{"compound": "YbNi4P2", "space_group": "P4_2/mnm", "system": "(001) slab, 8.8 Å slab", "expt.": "bulk YbNi4P2 (P42/mnm): band gap 0 eV (metallic, no gap)", "method": "HSE06", "calculated band gap [eV]": 0.0}
{"compound": "MgPtPdGe", "space_group": "F-43m", "method": "r2SCAN+rVV10", "density of states N(E) averaged over approximately EF ± 0.2 eV [states/eV per atom]": 0.414, "mean Fermi velocity ⟨vF⟩ [10⁵ m/s]": 7.081}
{"compound": "MgV4O10", "space_group": "P-1", "system": "neutral missing vanadium atom (Va_V) (6-fold site), 30-atom simulation cell", "method": "HSE06", "average outward displacement of the defect's nearest neighbors [Å]": 0.289, "largest displacement of a host atom [Å]": 0.744}
{"compound": "Pd7Pb8", "space_group": "P2/m", "method": "r2SCAN", "density of states N(E) averaged over approximately EF ± 0.4 eV [states/eV per atom]": 0.468}
{"compound": "Ca4IrZn", "space_group": "C2/c", "system": "(001) slab, 8.2 Å slab", "method": "HSE06", "vacuum work function [eV]": 2.9}
{"compound": "VO", "system": "thin film exposing the (11-20) face, roughly 9 angstroms thick", "method": "r2SCAN", "remark": "doubtful: the cells may be in different spin or electronic states, so their differences needn't come from the stated change", "net magnetic moment μ [μB/atom]": 0.6}
{"compound": "Pt2Pd7", "space_group": "P-31m", "system": "(11-20) slab, 4.8 Å slab", "method": "PBEsol", "vacuum work function [eV]": 5.4}
{"compound": "SrAg2Al3", "space_group": "P6/mmm", "system": "Zn at the Ag position (Zn_Ag), 1 in every 12 substituted", "method": "LDA", "remark": "doubtful: it includes the strain energy of another functional's geometry", "substitutional energy [eV]": 0.2}